1. SnGe3S7Se (P3m1): HSE06 (remark: doubtful: it includes the strain energy of another functional's geometry) energy of mixing from Sn4S7Se and Ge4S7Se in the P3m1 structure 19.03 meV/atom
2. TaNbCo6 (P-6m2), neutral Co vacancy (site 1 of 2), 24-atom cell: PBEsol density of states within about 0.4 eV of the Fermi level 1.136 states/eV per atom
3. MoW3S5Se3 (P3m1), point defect Sb_Se (site 1 of 3), 1 of 9 replaced: PBE+D3(BJ) substitution energy 2.2 eV
4. Bi2O2IBr (Pmn21): r2SCAN highest zone-centre vibration of the computed cell 501.6 cm⁻¹, energy of mixing from BiOBr and BiOI in the Pnma structure 13.41 meV/atom
5. Ta3VSe8 (C2/m), sheet, 2 layers: r2SCAN work function 5.0 eV
6. YSc2N3 (Immm): HSE06 calculated band gap 1.0 eV
7. Ti4TeS3 (P-6m2): r2SCAN density of states within about 0.4 eV of the Fermi level 0.683 states/eV per atom
8. TiSiGe(1 1 0) surface (F222), 6.4 Å thick: PBE work function 4.6 eV
9. MnCoF4 (Cmmm), (100) surface, 10.1 Å film: PBEsol (remark: not the ground state) surface energy 0.5 J/m²
10. AgCo(11-20) surface (P-6m2), 5.4 Å thick: PET-OMat-S (machine-learned potential) surface energy 1.0 J/m²
11. Mo2WTa(1 1 0) surface (Fm-3m), 4.5 Å thick: PBE work function 4.4 eV
12. SrH2(1 1 0) surface (Fm-3m), 10.4 Å thick: PBE ionization potential 3.2 eV